DFT results

We ran r2SCAN on Sr2Ga2F10·H2O [Cmce] and found that its formation energy is -3.09 eV atom⁻¹. When Na₂CuMnF₈ [Cmmm] is calculated with r2SCAN+U, the formation energy is -2.57 eV atom⁻¹. When VB₄O₇ [Cmcm] is calculated with r2SCAN+U, the formation energy is -2.54 eV atom⁻¹. When Y₂Pd₃AgAl₄ [P4̄m2] is calculated with r2SCAN, the formation energy is -0.76 eV atom⁻¹. We ran r2SCAN+U on Sr₄CoTaO₈ [Cmmm] and found that its formation energy is -2.95 eV atom⁻¹. We ran r2SCAN on Ba₂Zn₃Sn [Fmmm] and found that its formation energy is -0.39 eV atom⁻¹. When Sr2RhAl2 [R-3m] is calculated with r2SCAN, the formation energy is -0.50 eV atom⁻¹. We ran r2SCAN on Hf₆AlBi₂ [P6̄2m] and found that its formation energy is -0.29 eV atom⁻¹.